Computed values

| formula | space group | system | theory | remark | ⁷³Ge isotropic HF parameter a [MHz] | ⁷³Ge axial hyperfine parameter b (defined by A∥ = a + 2b) [MHz] |
|---|---|---|---|---|---|---|
| diamond-cubic Ge | Fd-3m | Hg on Ge's site, at the measured lattice, charge -1, spin 1/2, about Cs symmetry, nucleus: Ge with 4 Ge at 2.43 to 2.46 Å, 6.26 Å from the atom with the most spin | r2SCAN on HSE06 geometries | probably depends on the cell's size; sensitive to the k-mesh; the isotropic part lacks core polarization | -3.28 | -1.07 |
| rutile GeO2 | P42/mnm | Ga on Ge's site next to a vacancy of O, charge 0, spin 1/2, about Cs symmetry, nucleus: Ge with 5 O at 1.79 to 1.85 Å, 3.63 Å from the atom with the most spin | DD-PBE0 on HSE06 geometries | this charge is never the stable one; the isotropic part lacks core polarization | -18.6 | -1.19 |
| beta-Si3N4 | P63/m | C on Si's site next to Ge on Si's site, charge -1, spin 1/2, about C1 symmetry, nucleus: Ge with 4 N at 1.81 to 1.88 Å, part of the defect, 3.02 Å from the atom with the most spin | DD-PBE0 on HSE06 geometries | the isotropic part lacks core polarization | -76.4 | -2.47 |
| zinc-blende Si0.5Ge0.5 | - | cobalt incorporated on the silicon sublattice, an ordered alloy, charge -2, spin 3/2, about Td symmetry, nucleus: Ge with 4 Si at 2.39 to 2.41 Å, 6.05 Å from the atom with the most spin, mean of 12 alike | r2SCAN on HSE06 geometries | the isotropic part lacks core polarization | -2.78 | -0.26 |
| cubic yttria | - | complex formed by germanium incorporated on the yttrium sublattice and zirconium incorporated on the yttrium sublattice, charge +1, spin 1/2, on the Y site with 6 O at a mean 2.28 Å and the Y site with 6 O at a mean 2.28 Å, about C1 symmetry, nucleus: Ge with 3 O at 1.84 to 1.90 Å, part of the defect and with the most spin | DD-PBE0 on HSE06 geometries | this charge is never the stable one; the isotropic part lacks core polarization | -859 | -16.3 |
| aluminum nitride | - | complex formed by germanium incorporated on the aluminum sublattice and germanium incorporated on the aluminum sublattice, charge +1, spin 1/2, about Cs symmetry, nucleus: Ge with 4 N at 1.94 to 2.20 Å, part of the defect and with the most spin | DD-PBE0 on HSE06 geometries | this charge is never the stable one; the isotropic part lacks core polarization | -776 | -6.81 |
| hexagonal La2O3 | P-3m1 | Ge on La's site next to a vacancy of O, charge 0, spin 1/2, on the O site with 4 La at a mean 2.39 Å, about Cs symmetry, nucleus: Ge with 2 O at 1.91 Å, part of the defect and with the most spin | DD-PBE0 on HSE06 geometries | this charge is never the stable one; the isotropic part lacks core polarization | 0.64 | -24.3 |
| alpha-quartz SiO2 | P3221 | Ga on Si's site next to Ge on Si's site, charge +1, spin 1, about C1 symmetry, nucleus: Ge with 4 O at 1.70 to 1.83 Å, part of the defect, 1.83 Å from the atom with the most spin | r2SCAN on HSE06 geometries | the isotropic part lacks core polarization | 7.55 | 0.21 |